Simulation summary

When F6 K2 Mn1 Na1 in I4/mmm is calculated with r2SCAN+U, the net magnetic moment is 0.4 μB/atom.

When Ga1 Mn1 Ru1 V1 in P4mm is calculated with DFT-r2SCAN, the field gradient Vzz (V) is 1.26 ×10²¹ V/m², the field gradient's asymmetry (V) is 0.00, the quadrupole coupling size (V) is 1.59 MHz, the highest NQR line (V) is 0.340 MHz, the field gradient Vzz (Mn) is -1.57 ×10²¹ V/m² and the field gradient's asymmetry (Mn) is 0.00.